Simulation summary

At the harmonic transition-state theory on optB88-vdW//rev-vdW-DF2 level, the reaction CH3OH* → CH3O* + H* on Ir(111) precovered with 1.9 (MeCp) per nm² (1.61 nm² cell) (remark: the same calculation in rev-vdW-DF2 missed its lab check on clean surfaces' barriers) shows a log10 of the forward rate constant in s⁻¹ at 200 °C of 5.8, a log10 of the forward rate constant in s⁻¹ at 300 °C of 6.7, a log10 of the forward rate constant in s⁻¹ at 400 °C of 7.4 and a log10 of the reverse rate constant in s⁻¹ at 300 °C, per site at unit coverages of 8.3. According to harmonic transition-state theory on r²SCAN+rVV10//rev-vdW-DF2, the CH3OH* → CH2OH* + H* step on the (0001) facet of Ru precovered with 1.3 COD per nm² (1.59 nm² cell, cod: 1,5-cyclooctadiene) (remark: the same calculation in rev-vdW-DF2 missed its lab check on clean surfaces' barriers) has a log10 of the forward rate constant in s⁻¹ at 200 °C of 5.3, a log10 of the forward rate constant in s⁻¹ at 300 °C of 6.4, a log10 of the forward rate constant in s⁻¹ at 400 °C of 7.3 and a log10 of the reverse rate constant in s⁻¹ at 300 °C, per site at unit coverages of 3.3. At the harmonic transition-state theory on r²SCAN+rVV10//rev-vdW-DF2 level, surface Mo–N(CH3)2 bond scission, Mo(N(CH3)2)4* → Mo(N(CH3)2)3* + N(CH3)2*, on Mo(321) with 5.4 preadsorbed Al per nm² (A = 1.67 nm²) (remark: the same calculation in rev-vdW-DF2 missed its lab check on clean surfaces' barriers; may be too fast, as any rise to the separated fragments isn't counted) shows a log10 of the forward rate constant in s⁻¹ at 200 °C of 11.6, a log10 of the forward rate constant in s⁻¹ at 300 °C of 11.9, a log10 of the forward rate constant in s⁻¹ at 400 °C of 12.2 and a base-10 logarithm of the reactive sticking coefficient at 300 °C of 0.0. According to harmonic transition-state theory on RPBE//rev-vdW-DF2, the conversion of adsorbed CHCHCCH(O)CH2CH2CCH and adsorbed oxygen into adsorbed CHCHCCH(O)CH2CH2CC and adsorbed OH on Rh(100) has a log10 of the forward rate constant in s⁻¹ at 200 °C, per site at unit coverages of 1.6, a log10 of the forward rate constant in s⁻¹ at 300 °C, per site at unit coverages of 3.6, a log10 of the forward rate constant in s⁻¹ at 400 °C, per site at unit coverages of 5.0 and a log10 of the reverse rate constant in s⁻¹ at 300 °C, per site at unit coverages of 1.9.